stannite-type Cu2ZnGeS4, tungsten substituting for zinc (W_Zn), site fraction 1/4
functional: MACE-MPA-0+D3(BJ) (machine-learned potential)
substitution energy E_sub: 2.62 eV

Zr3GaN2 [P63/mmc], C substituting for N, 1 in 12
functional: SOGGA
remark: doubtful: it includes the strain energy of another functional's geometry
substitution energy E_sub: 1.91 eV